Calculated properties

ZrTi2AgIn2 [I4/mmm]
functional: r2SCAN+SOC
average DOS within approximately ±0.4 eV of the Fermi level: 0.866 states/eV per atom

RuPt3Cu2Al6 [I4mm]
functional: LAK
average DOS within approximately ±0.4 eV of the Fermi level: 0.293 states/eV per atom